amorphous InGaZnO4 (cooled at 270 K/ps), O atom (bonded to 2 In and 1 Zn; 3.89 Å from the defect) at interstitial H (charge +1; as a hydroxyl; nearest metals Zn at 2.2 Å, Ga at 2.4 Å, Zn at 2.6 Å, Zn at 2.7 Å and In at 2.7 Å) / r²SCAN (remark: such values missed their lab check; a learned potential made the glass) / ¹⁷O quadrupole coupling constant (C_Q): 4.79 MHz / EFG tensor asymmetry: 0.31